RuIr3O8 (Immm), dilute Si solute by r²SCAN (remark: it replaces Ru) -> solution enthalpy at the solid solubility limit 1.46 eV, volume difference relative to the pure host -8.0 Å³ per solute atom
trigonal Y2O2S, (01-11) slab, O termination above Y by r²SCAN -> energy of occupied surface states above the valence band maximum 0.22 eV, direction-averaged surface stress (tensile positive) 1.8 N/m